{"compound": "MgCd3Zn2O6", "space_group": "Cm", "system": "neutral O vacancy (site 6 of 6), 24-atom cell, from the pure elements", "method": "PBEsol", "energy of formation [eV]": 3.00}
{"compound": "ordered KCaAs₀.₇₅P₀.₂₅", "space_group": "No. 107", "method": "LDA", "remark": "doubtful: it includes the strain energy of another functional's geometry", "ΔH_mix relative to KCaAs (P4/nmm) and KCaP (P4/nmm) [meV/atom]": 0.595}